Calculated properties

amorphous Si3N4 functionalized with NH2 (4.3/nm²) and NH (4.3/nm²), etch step (*N)2(*NH)Si(NH2) + H2O(g) → (*N)2Si(NH2)(OH) + *NH2 (H2O breaking the Si-N back bond (to *NH)), at the Si that starts bonded to N at 1.71, N at 1.71, N at 1.81 and N at 1.85 Å, whose 1.71 Å bond breaks, 1.16 nm² cell
functional: RPBE//r2SCAN+rVV10
remark: not checked against measurements; one patch of a glass that a learned potential made; one site of one small amorphous model; the surface is metastable, as it has a lower form
reactant adsorption energy (negative if bound): -0.23 eV
reaction energy from separated reactants to product at the most favorable site found: 2.40 eV

InGaZnO4 (amorphous, quench rate = 3 K/ps), O atom (bonded to 2 In and 2 Ga at 1.88 to 2.42 Å), defect-free, quenched sample 4
functional: r2SCAN meta-GGA
remark: such values missed their lab check; a learned potential made the glass; the sign means little, as η is near 1
C_Q (e²qQ/h) of ¹⁷O: -3.80 MHz
electric field gradient asymmetry parameter: 0.95

gas-phase electron-impact dissociative ionization Ir(NO) + e⁻ → Ir⁺ + NO + 2e⁻
functional: B2GP-PLYP-D3(BJ)//ωB97X-D3(BJ)
remark: not checked against measurements; includes a large, rough spin-orbit shift; a ground state's spin is unsure
E_th (thermochemical, 0 K): 12.21 eV

a free-standing (010) film of 5 cation layers cut from polar orthorhombic (Pca21) ZrO2, polar axis c, bare
functional: one-shot HSE06 on r2SCAN+rVV10 orbitals and geometries
remark: not checked against measurements; it may have no barrier to the lower form; only metastable; the k-mesh can miss a band edge
electron affinity from the bulk band edge for the surface with the higher vacuum level: 2.82 eV
electron affinity (EA) based on the bulk conduction band edge, on the side where the vacuum level is lower: 2.76 eV

hafnium dioxide (Pca21), Mg interstitial
functional: r2SCAN meta-GGA
Q_Bader(Mg), q = +2: 1.72 e
Q_Bader(Mg), q = 0: 1.72 e

LaPtGe (I41md), r2SCAN structure
functional: r2SCAN+SOC + Boltzmann transport with a constant mean free path
remark: not checked against measurements
[ρ(B) − ρ(0)]/ρ(0) (orbital, B ⊥ J, mean of three axes, Bλ = 100 T nm): 1.4 %
[ρ(B) − ρ(0)]/ρ(0) (orbital, B ⊥ J, mean of three axes, Bλ = 1000 T nm): 40 %
longitudinal orbital MR (three-axis average, field × mean free path = 100 T nm): 0.38 %
longitudinal orbital MR (three-axis average, field × mean free path = 1000 T nm): 9.2 %

Ge(OH)3-NH2 + H2O2 reaction (aq, Ge–N cleavage, O–O retained, cluster model of oxidized Ge nitride surface), 3 further explicit waters, etchant at 1 mol/L, associative path
functional: ωB97M-V/SMD//B3LYP-D4
remark: this method missed its lab check
largest free energy barrier at 25 °C measured from the reactants or any preceding minimum: 51.9 kJ mol⁻¹
base-10 logarithm of the per-bond Eyring rate in s⁻¹ at 25 °C and an etchant concentration of 1 mol L⁻¹: 3.7
log10 k_Eyring (second order, per bond, k in L mol⁻¹ s⁻¹, dilute limit, 25 °C): 3.7

clean C54-TiSi2(001), reaction MoCp2H2 → MoH2(C5H5)* + C5H5* (MoCp2H2 = bis(cyclopentadienyl)dihydridomolybdenum), 1.57 nm² cell
functional: rev-vdW-DF2//r2SCAN+rVV10
remark: r2SCAN+rVV10 missed its lab check on barriers; a higher saddle may lie on the way; other bonds change too; the slab has a lower form
E_TS relative to the separated reactants: -1.00 eV

polar orthorhombic (Pca2_1) ZrO2, Ga on 6.25% of cation sites, Sc on 6.25% of cation sites, compensating O vacancies on 3.12% of O sites, stress-free, one quasi-random Zr28Ga2Sc2O62 cell, uniform polarization reversal with the polar and spacer layers swapping roles
functional: r2SCAN+rVV10
remark: not checked against measurements; the polar phase is strongly distorted
activation barrier for ferroelectric switching: 45.0 meV per formula unit
energy difference between the reversed and initial states at fixed dopant positions: 43.9 meV per formula unit
half the switched polarization along c: 39.3 μC cm⁻²

Ruddlesden–Popper (RP) compound Sr4Ti3O10, (001) film clamped to the lattice of SrMoO3, space group Aea2
functional: HSE06 on r2SCAN+rVV10 geometries
remark: not checked against measurements; its symmetry isn't settled
theoretical band gap: 3.53 eV

gas-phase reaction MoCl5 + Si(OH)(NH2)3 → Mo(OSi(NH2)3)Cl4 + HCl, second reactant: a molecular model of a silanol on nitride; surface modeled: silicon nitride
functional: r2SCAN-D4//ωB97X-D3(BJ)
remark: not checked against measurements
Δ_rH(298 K): -55.3 kJ mol⁻¹

OH-terminated amorphous TiO2 (4.1 OH nm⁻²), reaction [C6H6N]* + MoCl5 → Cl* + [C6H6N]MoCl4 at a full inhibitor layer of aniline (bound by aniline + OH* → C6H6N* + H2O; 2.7 per nm²), less one molecule per cell,, 1.46 nm² cell
functional: HSE06-D3(BJ)//r2SCAN+rVV10
remark: not checked against measurements; in the adsorbed product the ligand only bridges to the surface; one patch of a glass that a learned potential made
energy of the adsorbed products relative to the separated reactants: -2.00 eV